DFT results

monoclinic Sr15Pd5O24 (C2) by r²SCAN → nearest neighbours (Pd–O) 2.02 Å, nearest neighbours (Sr–O) 2.44 Å
tetragonal Ba2Ca2BiAsO (I4mm) by r2SCAN+rVV10 → nearest neighbours (Ca–O) 2.40 Å, nearest neighbours (Ba–O) 2.70 Å, nearest neighbours (Ca–As) 3.17 Å, nearest neighbours (Ca–Bi) 3.34 Å
MgIrZn2 (I4/mmm) by r²SCAN → nearest neighbours (Mg–Ir) 2.69 Å, nearest neighbours (Zn–Zn) 2.69 Å
monoclinic TlCaO2Br (P21/m) by r²SCAN → nearest neighbours (Tl–O) 2.06 Å, nearest neighbours (Ca–O) 2.29 Å, nearest neighbours (Tl–Br) 2.84 Å
orthorhombic LaCo2GaC (Cmcm) by r²SCAN → nearest neighbours (Co–C) 1.76 Å, nearest neighbours (Co–Ga) 2.51 Å, nearest neighbours (La–C) 2.75 Å
orthorhombic ScHf2Sb (Cmcm) by r²SCAN → nearest neighbours (Sc–Sb) 2.91 Å, nearest neighbours (Hf–Hf) 3.00 Å
Y4PtTe2S (P2/m) by r2SCAN+rVV10 → nearest neighbours (Y–Pt) 2.77 Å, nearest neighbours (Y–S) 2.82 Å, nearest neighbours (Y–Te) 3.10 Å
tetragonal TiTa2Rh (P4mm) by r²SCAN → nearest neighbours (Ta–Rh) 2.75 Å, nearest neighbours (Ti–Rh) 2.75 Å, nearest neighbours (Ti–Ta) 2.78 Å